DFT results

RPBE + transition-state theory with r2SCAN vibrations gives the Mo self-interstitial in monoclinic Al8Mo3 (space group No. 12) (beta = 101°) (remark: the same calculation in r2SCAN missed its lab check on diffusion in compounds; its lowest form is Mo on Al's site plus Al interstitial; a lower path may exist) a log10 of the defect's own diffusion coefficient in cm²/s at 300 °C (along a) of -9.9.